Calculated properties

compound	symmetry	system	method	remark	E_form [eV]
TiNb15	Pm-3m	neutral Nb vacancy (site 4 of 4), 32-atom cell, Nb-rich	rMS-RPBEl	doubtful: it includes the strain energy of another functional's geometry	2.72